Calculated properties

formula; system; theory; remark; result
the gas-phase reaction TaCl2(NMe2)3 → TaCl(NMe2)3 + Cl; -; CCSD(T)//PBE0-D3(BJ); -; bond dissociation energy at 298 K (as an enthalpy) 408.8 kJ mol⁻¹
gas-phase reaction SbH2(NiPr2) → SbH2 + NiPr2; -; PBE0-D3(BJ); not checked against measurements; "bond dissociation energy at 298 K (as an enthalpy) 186.4 kJ mol⁻¹; ΔS(298 K, 1 bar) for the reaction 177 J/(mol K)"
gas-phase reaction Mo(C2Me2)(CO)5 → Mo(C2Me2)(CO)4 + CO; C2Me2: 2-butyne; ωB97M-V//PBE0-D3(BJ); this method missed its lab check; "bond dissociation energy at 298 K (as an enthalpy) 83.2 kJ mol⁻¹; reaction Gibbs free energy at 298 K and 1 bar 39 kJ mol⁻¹; reaction Gibbs free energy at 500 K and 1 bar 9 kJ mol⁻¹; reaction Gibbs free energy at 700 K and 1 bar -20 kJ mol⁻¹"
the gas-phase reaction MgCp(OSiMe3) → MgCp + OSiMe3; -; ωB97M-V//PBE0-D3(BJ); not checked against measurements; "bond dissociation energy at 298 K (as an enthalpy) 488.9 kJ mol⁻¹; reaction Gibbs free energy at 298 K and 1 bar 436 kJ mol⁻¹; reaction Gibbs free energy at 500 K and 1 bar 397 kJ mol⁻¹; reaction Gibbs free energy at 700 K and 1 bar 358 kJ mol⁻¹"
gas-phase reaction HfCl3(NEtMe) → HfCl2(NEtMe) + Cl; -; PBE0-D3(BJ); not checked against measurements; "bond dissociation energy at 298 K (as an enthalpy) 508.6 kJ mol⁻¹; ΔS(298 K, 1 bar) for the reaction 133 J/(mol K)"
the gas-phase reaction GeF2(OH)2 → GeF(OH)2 + F; -; CCSD(T)//PBE0-D3(BJ); -; bond dissociation energy at 298 K (as an enthalpy) 537.3 kJ mol⁻¹
the gas-phase reaction ReCp(C2H4)(CO)2 → ReCp(C2H4)(CO) + CO; -; ωB97M(2)//PBE0-D3(BJ); not checked against measurements; bond dissociation energy at 298 K (as an enthalpy) 247.4 kJ mol⁻¹
gas-phase reaction WO2Br2 → WOBr2 + O; -; PBE0-D3(BJ); "not checked against measurements; a ground state's spin is unsure"; "bond dissociation energy at 298 K (as an enthalpy) 656.8 kJ mol⁻¹; ΔS(298 K, 1 bar) for the reaction 159 J/(mol K)"
the gas-phase reaction SeCl(NEt2) → SeCl + NEt2; -; r²SCAN-D4//PBE0-D3(BJ); not checked against measurements; bond dissociation energy at 298 K (as an enthalpy) 213.2 kJ mol⁻¹
gas-phase reaction CuCp(OH2) → CuCp + H2O; -; CCSD(T)//PBE0-D3(BJ); -; bond dissociation energy at 298 K (as an enthalpy) 89.1 kJ mol⁻¹
gas-phase reaction Mo(NtBu)2(OiPr)2 → Mo(NtBu)2(OiPr) + OiPr; -; ωB97M-V//PBE0-D3(BJ); not checked against measurements; "bond dissociation energy at 298 K (as an enthalpy) 379.9 kJ mol⁻¹; reaction Gibbs free energy at 298 K and 1 bar 317 kJ mol⁻¹; reaction Gibbs free energy at 500 K and 1 bar 271 kJ mol⁻¹; reaction Gibbs free energy at 700 K and 1 bar 226 kJ mol⁻¹"
gas-phase reaction RhCp(CO)(PF3) → RhCp(PF3) + CO; -; ωB97M(2)//PBE0-D3(BJ); "not checked against measurements; a ground state's spin is unsure"; bond dissociation energy at 298 K (as an enthalpy) 244.9 kJ mol⁻¹
gas-phase reaction AlEt3(NMe3) → AlEt3 + NMe3; -; PBE0-D3(BJ); this method missed its lab check; "bond dissociation energy at 298 K (as an enthalpy) 110.8 kJ mol⁻¹; ΔS(298 K, 1 bar) for the reaction 185 J/(mol K)"
gas-phase reaction BF3(NHMe2) → BF3 + HNMe2; -; CCSD(T)//PBE0-D3(BJ); -; bond dissociation energy at 298 K (as an enthalpy) 119.3 kJ mol⁻¹
gas-phase reaction SnMe2Cl2 → SnMeCl2 + Me; -; ωB97M(2)//PBE0-D3(BJ); -; bond dissociation energy at 298 K (as an enthalpy) 293.2 kJ mol⁻¹
gas-phase reaction TiI3 → TiI2 + I; -; ωB97M-V//PBE0-D3(BJ); unsure, as CCSD(T) disagrees; "bond dissociation energy at 298 K (as an enthalpy) 249.5 kJ mol⁻¹; reaction Gibbs free energy at 298 K and 1 bar 211 kJ mol⁻¹; reaction Gibbs free energy at 500 K and 1 bar 184 kJ mol⁻¹; reaction Gibbs free energy at 700 K and 1 bar 156 kJ mol⁻¹"